{"compound": "CaMn2N2", "space_group": "P-3m1", "method": "r2SCAN meta-GGA", "density [g/cm³]": 4.68, "E_compound − E_competing phases [meV per atom]": 63, "cohesive energy of the solid [eV per atom]": 4.36}
{"compound": "NiSiO4", "space_group": "C2/m, monoclinic", "method": "r2SCAN+U", "density [g/cm³]": 3.95, "E_compound − E_competing phases [meV per atom]": 72}